Computed values

## monoclinic SnGeTe2 (space group Cm, #8)
MACE-MPA-0 (machine-learned potential) results
formation energy: -0.21 eV/atom

## monoclinic Sn2ZrGeSi2N8 (space group Pm, #6), -4.5% uniaxial strain along [001]
LDA results
remark: doubtful
hole mass (harmonic mean over directions): 1.866 m_e

## orthorhombic ZrW3Se8 (space group Pmm2, #25), +1% uniaxial strain along [001]
PBEsol results
density of states within about 0.4 eV of the Fermi level: 0.319 states/eV per atom

## tetragonal SnTiSr2O6 (space group I4/m, #87)
PBE results
volume: 12.9 Å³/atom

## In2AsN (space group P-4m2), -2% biaxial strain in the (001) plane
vdW-DF results
mean Fermi velocity: 3.051 10⁵ m/s
energy relative to the unstrained cell: 4.936 meV/atom
mean in-plane stress, positive in tension: -1.644 GPa

## tetragonal TiSnPb2O6 (space group P4mm, #99), started as P4mm
HSE06 results
theoretical smallest direct gap: 3.494 eV

## Sn2SSe3, sheet
LDA results
remark: doubtful
electron affinity: 5.49 eV

## antiperovskite GaFe3C
PBEsol results
net magnetic moment: 0.63 μB/atom

## trigonal Al2InYO6 (space group P-3m1, #164)
HSE06 results
theoretical smallest direct gap: 4.638 eV

## AlBN2 (space group R3m), +1% biaxial strain in the (0001) plane, other dimensions held
LDA results
energy relative to the unstrained cell: 3.028 meV/atom
mean in-plane stress, positive in tension: 6.082 GPa

## trigonal Al6P5As (space group P3m1, #156)
GFN1-xTB (tight binding) results
bulk modulus: 69 GPa

## CaMnSe3 (space group I4/m)
PBE results
remark: not the ground state
lattice constant a: 6.316 Å
lattice constant c: 11.23 Å
density: 4.920 g/cm³

## monoclinic sodium ferrite (space group C2/m, #12)
PBE results
remark: doubtful: it includes the strain energy of another functional's geometry
formation energy: -1.39 eV/atom
observed: NaFeO2 (orthorhombic, Pna21): formation enthalpy = -698.3 kJ/mol, or -1.809 eV/atom (298 K)

## WMoNbO9 (space group P4mm), on the lattice of WMoIrO9
PBE results
density of states within about 0.4 eV of the Fermi level: 0.318 states/eV per atom

## Sr2Hg4TlIn (space group R-3m)
PBEsol results
theoretical band gap: 0.00 eV

## rhombohedral lanthanum indate (space group R-3c, #167), +2% uniaxial strain along [0001]
PBE results
theoretical band gap: 2.67 eV